Calculated properties

The reaction Mo(NMe2)4 → C8H23MoN4* + H* (by C-H scission; Mo(NMe2)4 = tetrakis(dimethylamido)molybdenum) at a full inhibitor layer of aniline (bound by aniline → C6H6N* + ½ H2; 2.6 per nm²) on bare Mo(110) (1.54 nm² cell) was studied in optB88-vdW//r2SCAN+rVV10 (remark: not checked against measurements; other bonds change too; the inhibitors move aside, over an unknown barrier), where its reaction energy (from the separated reactants to the adsorbed products) equals 0.09 eV.
The reaction HfCp2Cl2 → C10H9Cl2Hf* + H* (by C-H scission; HfCp2Cl2 = dichlorobis(cyclopentadienyl)hafnium) on bare Ru(0001) (1.01 nm² cell) was studied in RPBE//r2SCAN+rVV10 (remark: not checked against measurements; other bonds change too), where its reaction energy (from the separated reactants to the adsorbed products, with the surface annealed) equals 0.67 eV.
C₂H₆* → 2 CH₃* on Al-terminated Al₃Ta(110) was studied in RPBE//rev-vdW-DF2 (remark: not checked against measurements), where its reaction energy (each species adsorbed separately) equals 0.25 eV.
Within r2SCAN+rVV10, the reaction MoOF4 → MoOF3* + F* at a full inhibitor layer of acetylacetone (enol) (bound by Hacac + NH2* → C5H7O2* + NH3; 3.4 per nm²), less one molecule per cell, on amorphous Si₃N₄ surface with 4.3 NH₂ nm⁻² and 4.3 NH nm⁻² (1.16 nm² cell) (remark: not checked against measurements; its edge-sharing tetrahedra may be unusually reactive; one patch of a glass that a learned potential made; other bonds change too; the slab has a lower form) is found to have a reaction energy (from the separated reactants to the adsorbed products) of -1.32 eV.
the Langmuir–Hinshelwood step SiF* + H* → HF* + Si* on Si-terminated tetragonal MoSi₂(112) was studied in RPBE//rev-vdW-DF2 (remark: not checked against measurements; the surface itself rearranges), where its reaction energy (each species adsorbed separately) equals 1.27 eV.
MoO₂(NH₃)* → MoO(NH₂)(OH)* on the Mo/N-terminated β-Mo₂N(001) surface was studied in r2SCAN+rVV10//rev-vdW-DF2 (remark: this method puts whole depositions too far uphill), where its reaction energy (each species adsorbed separately) equals 0.22 eV.
The reaction [C4H11O3Si]H* + HfCl4 → [C4H11O3Si]HfCl3* + HCl at a full inhibitor layer of butyltrihydroxysilane (bound by Si(nBu)(OH)3 → SiC4H11O3* + ½ H2; 5.4 per nm²) on bare W(110) surface (1.48 nm² cell) was studied in r2SCAN+rVV10 (remark: not checked against measurements; a product has no bond to the surface, and might desorb; the separated products may be too high), where its reaction energy (from the separated reactants to the separated products) equals 1.15 eV.
The reaction MoO2Cl2 → MoO2Cl2* (in which the surface's O-Si bond parts) at a full inhibitor layer of butanethiol (bound by BuSH → C4H9S* + H*; 0.7 per nm²) on dried amorphous SiO2, with strained, exposed Si and 1.4 free OH per nm² (1.45 nm² cell) was studied in r2SCAN+rVV10 (remark: not checked against measurements; one patch of a glass that a learned potential made; the slab has a lower form), where its reaction energy (from the separated reactants to the adsorbed products) equals -1.60 eV.
Within optB88-vdW//rev-vdW-DF2, the conversion of adsorbed CCCHCHO and adsorbed oxygen into adsorbed CCCHCO and adsorbed OH on Cu(111) (remark: not checked against measurements) is found to have a reaction energy (each species adsorbed separately) of 0.38 eV.